First-principles data

Task: estimate the HSE06 + SOC result for the InxGa1−xN (x = 0.1875)/InxGa1−xN (x = 0.0625) heterojunction (substrate: GaN(0001)).
Answer: ΔE_c (In0.0625Ga0.9375N relative to In0.1875Ga0.8125N) 0.357 eV, calculated energy gap of In0.1875Ga0.8125N 2.385 eV and calculated energy gap of In0.0625Ga0.9375N 2.962 eV

Task: estimate the HSE06 + SOC result for the AlAs1−xSbx (x = 0.75)/InAs heterojunction (substrate: InAs(001)).
Answer: ΔE_c (InAs relative to AlAs0.25Sb0.75) -1.219 eV, ΔE_v (AlAs0.25Sb0.75 relative to InAs) 0.107 eV, calculated energy gap of AlAs0.25Sb0.75 1.412 eV and calculated energy gap of InAs 0.300 eV

Q: What does HSE06 + SOC give for Ge/Si0.3125Ge0.6875 on Ge(001)?
A: The ΔE_c (Si0.3125Ge0.6875 relative to Ge) is -0.151 eV, the ΔE_v (Ge relative to Si0.3125Ge0.6875) is 0.189 eV, the calculated energy gap of Ge is 0.716 eV and the calculated energy gap of Si0.3125Ge0.6875 is 0.753 eV.

Task: estimate the HSE06 + SOC result for the In0.1875Ga0.8125As0.4375Sb0.5625/In0.3125Al0.5625Ga0.125Sb heterojunction (substrate: GaSb(001)).
Answer: ΔE_c (In0.3125Al0.5625Ga0.125Sb relative to In0.1875Ga0.8125As0.4375Sb0.5625) 0.908 eV, ΔE_v (In0.1875Ga0.8125As0.4375Sb0.5625 relative to In0.3125Al0.5625Ga0.125Sb) 0.009 eV, calculated energy gap of In0.1875Ga0.8125As0.4375Sb0.5625 0.240 eV and calculated energy gap of In0.3125Al0.5625Ga0.125Sb 1.157 eV

Q: What does a dielectric-dependent hybrid + SOC give for the KTaO3/KNbO3 heterojunction (substrate: LaGaO3(001)) (remark: this method failed a lab check: barrier for electrons)?
A: The ΔE_c (KNbO3 relative to KTaO3) is -0.673 eV.

Task: estimate the HSE06 + SOC result for In0.9375Al0.0625P/In0.5Ga0.5As0.875P0.125 on InP(001).
Answer: ΔE_c (In0.5Ga0.5As0.875P0.125 relative to In0.9375Al0.0625P) -0.312 eV, ΔE_v (In0.9375Al0.0625P relative to In0.5Ga0.5As0.875P0.125) -0.424 eV, calculated energy gap of In0.9375Al0.0625P 1.483 eV and calculated energy gap of In0.5Ga0.5As0.875P0.125 0.747 eV

Task: estimate the a dielectric-dependent hybrid + SOC result for KTaO3/Ba0.5Pb0.5SnO3 on KTaO3(001) (remark: this method failed a lab check: barrier for electrons).
Answer: ΔE_c (Ba0.5Pb0.5SnO3 relative to KTaO3) -0.316 eV

Q: What does a dielectric-dependent hybrid + SOC give for the Y0.5Bi0.5Al0.5Lu0.5O3/SrxCa1−xSnO3 (x = 0.5) heterojunction (substrate: SrTiO3(001)) (remark: this method failed a lab check: barrier for electrons)?
A: The ΔE_c (Sr0.5Ca0.5SnO3 relative to Y0.5Bi0.5Al0.5Lu0.5O3) is -0.998 eV.

Q: What does a dielectric-dependent hybrid + SOC give for the LaScO3/KxAg1−xTaO3 (x = 0.5) heterojunction (substrate: K0.5Ag0.5TaO3(001)) (remark: this method failed a lab check: barrier for electrons)?
A: The ΔE_c (K0.5Ag0.5TaO3 relative to LaScO3) is -2.422 eV.

Task: estimate the HSE06 + SOC result for the In0.125Al0.125Ga0.75N/AlxGa1−xN (x = 0.0625) heterojunction (substrate: Al0.0625Ga0.9375N(0001)).
Answer: ΔE_c (Al0.0625Ga0.9375N relative to In0.125Al0.125Ga0.75N) 0.275 eV, calculated energy gap of In0.125Al0.125Ga0.75N 2.940 eV and calculated energy gap of Al0.0625Ga0.9375N 3.355 eV

Task: estimate the HSE06 + SOC result for the AlN/AlxGa1−xN (x = 0.6875) heterojunction (substrate: AlN(10−10)).
Answer: ΔE_c (Al0.6875Ga0.3125N relative to AlN) -0.486 eV, calculated energy gap of AlN 5.635 eV and calculated energy gap of Al0.6875Ga0.3125N 4.865 eV

Q: What does a dielectric-dependent hybrid + SOC give for β-Al1.25Ga0.75O3/β-Ga2O3 on β-Al0.75Ga1.25O3(010)?
A: The ΔE_c (β-Ga2O3 relative to β-Al1.25Ga0.75O3) is -1.324 eV, the calculated energy gap of β-Al1.25Ga0.75O3 is 6.595 eV and the calculated energy gap of β-Ga2O3 is 5.204 eV.